Calculated properties

Rb4ZnSb2 (space group R-3m) | DFT-HSE06 | calculated band gap: 1.33 eV
Ga5PAs4 (space group R3m) | HISS | calculated band gap: 1.96 eV; vs experiment: GaP0.2As0.8 (alloy, F-43m): band gap = 1.67 eV (polycrystal, 1e+17 carriers per cm³, 300 K, direct, electroreflectance)
2H-CuAlO2 (space group P63/mmc), +1% biaxial strain in the (11-20) plane | DD-RSH-CAM | calculated band gap: 4.11 eV
Hf4TaW3Si4 (space group I-42m) | WC | calculated band gap: 0.00 eV
ordered Mg<sub>0.4</sub>Cd<sub>0.4</sub>Hg<sub>0.2</sub>Te (space group Imm2) | DFT-HSE06 | calculated band gap: 1.80 eV
Ta<sub>3</sub>W intermetallic (space group Pm-3n) | DFT-PBEsol | calculated band gap: 0.00 eV
As5P3 (space group P1) | r2SCAN+D4+SOC (remark: doubtful: the gap is so narrow that the bands may be crossed or inverted) | calculated band gap: 0.05 eV
ZrNiCdAl intermetallic (space group P-6m2), with the lattice vectors of ZrNiAuAl | DFT-HSE06 | calculated band gap: 0.00 eV